[DFT-PBEsol] N4 Nb4 Ta1 V3 Zr4 (No. 107): average volume per atom = 14.1 Å³ per atom
[DFT-r2SCAN] P1 Pt8 Y2 (No. 8): electronic DOS in a window of about ±0.4 eV centered on the Fermi energy = 0.421 states/eV per atom
[optPBE-vdW] C5 Hf2 Ti6 (No. 8), neutral titanium-on-hafnium antisite (4-fold site), 26-atom cell: electronic DOS in a window of about ±0.4 eV centered on the Fermi energy = 0.520 states/eV per atom
[DFT-PBEsol] As1 Be2 P3 Si2 (No. 5): hole effective mass mh* harmonically averaged over directions = 0.286 mₑ, Hill-averaged shear modulus GH = 66.59 GPa, Young's modulus (Voigt–Reuss–Hill average) = 161.6 GPa, ω_max(Γ) of the simulation cell = 600.6 1/cm, BeSiP2–BeSiAs2 mixing energy (I-42d endmembers as reference) = 3.908 meV atom⁻¹, polycrystalline Poisson's ratio ν (Hill average) = 0.213
[BEEF-vdW] Cd2SnGeAs4 (I-4), neutral Cd vacancy (site 1 of 2), 32-atom cell, from the pure elements (remark: doubtful): E_form = 1.94 eV
[DFT-HSE06] La2 O6 Sc1 Ti1 (No. 14): lattice parameter a = 5.644 angstrom, b = 5.716 angstrom, unit cell dimension c = 9.725 angstrom, density ρ = 6.026 g/cc, average nearest-neighbour interatomic distance = 2.123 angstrom, lattice angle β of the conventional cell = 124.9 °
[PBEsol+SOC] Mn4 P2 U1 (001) (No. 136), 8.9 Å film (remark: doubtful): electronic DOS in a window of about ±0.2 eV centered on the Fermi energy = 1.595 states/eV per atom
[DFT-r2SCAN] Ag4 Au4 Sn1 (No. 139), neutral gold monovacancy, 27-atom cell, from the pure elements: E_form = 0.58 eV
[DFT-PBEsol] Co1 Nb1 Ru5 Ta1 (No. 123), neutral niobium-on-tantalum antisite, 32-atom cell: electronic DOS in a window of about ±0.4 eV centered on the Fermi energy = 1.105 states/eV per atom
[r2SCAN+SOC] Au2 Cu1 Sn1 (No. 160) (remark: doubtful: it includes the strain energy of another functional's geometry): ΔEf = 0.00 eV/atom
[DFT-r2SCAN] La2 Rh4 Sb3 Y1 (No. 115), neutral rhodium-on-antimony antisite (5-fold site), 30-atom cell: average displacement of first-nearest-neighbor atoms away from the defect site = -0.070 angstrom, largest displacement of a host atom = 0.223 angstrom
[DFT-HSE06] BeCd3Te4 (I-42m), (100) surface, 9.4 Å film: calculated smallest valence-to-conduction band gap at the same k-point = 1.393 eV
[HSE12s] C2 Hf2 N3 Zr3 (110) (No. 139), 4.6 Å film (remark: doubtful: it includes the strain energy of another functional's geometry): surface energy per unit area = 1.84 J/m²
[DFT-PBEsol] Co5 Ta1 (100) (No. 65), 7.1 Å film: electronic DOS in a window of about ±0.2 eV centered on the Fermi energy = 1.347 states/eV per atom, spin polarization near the Fermi level = -60.81 %, max. atomic spin moment ms = 1.632 μB
[DFT-PBEsol] TiAg2Cu3Al4 (Cm), (010) surface, 4.1 Å film: electronic DOS in a window of about ±0.2 eV centered on the Fermi energy = 0.607 states/eV per atom
[DFT-r2SCAN] Au1 B1 Ni3 Y1 (No. 162), substitutional carbon on the boron site, 1 in 6: substitution energy = 1.07 eV
[r2SCAN+rVV10] Hf2 In3 Ti4 (No. 12), neutral hafnium-on-indium antisite (next to 4 Hf, 2 In and 6 Ti), 27-atom cell: electronic DOS in a window of about ±0.4 eV centered on the Fermi energy = 0.941 states/eV per atom
[optB88-vdW] Mo3 Zn1 (No. 223), substitutional cadmium on the zinc site, 1 in 8: electronic DOS in a window of about ±0.4 eV centered on the Fermi energy = 0.733 states/eV per atom
[LMBJ] Ba2 Bi2 Sr1 (No. 164): hole effective mass mh* harmonically averaged over directions = 0.292 mₑ
[DFT-PBEsol] Pb2 S3 Se1 Sn2 (No. 99), neutral selenium-on-sulfur antisite (site 1 of 3), 32-atom cell: calculated electronic gap between occupied and empty levels = 0.000 eV
[r2SCAN+rVV10] Mg3 O1 Sc6 (No. 166), neutral magnesium-on-scandium antisite (site 1 of 2), 40-atom cell, from the pure elements: E_form = 0.50 eV
[DFT-PBEsol] Bi1 Ca4 I1 Te2 (No. 139), substitutional silicon on the bismuth site, 1 in 4 (remark: doubtful): substitution energy = 2.02 eV
[HSE12s] Ag3 Mg2 Sc2 (No. 166): electronic DOS in a window of about ±0.2 eV centered on the Fermi energy = 0.428 states/eV per atom
[DFT-r2SCAN] B3 Cd5 Cl1 O9 (No. 8), neutral oxygen monovacancy (site 3 of 5), 36-atom cell, from the pure elements: E_form = 4.96 eV